- boron diffusion along the Σ5 (310)[001] symmetric tilt grain boundary in fcc rhodium: DFT (PBEsol) (remark: the same calculation in r2SCAN missed its lab check) E_seg relative to the most stable bulk Rh site (negative = bound) -1.28 eV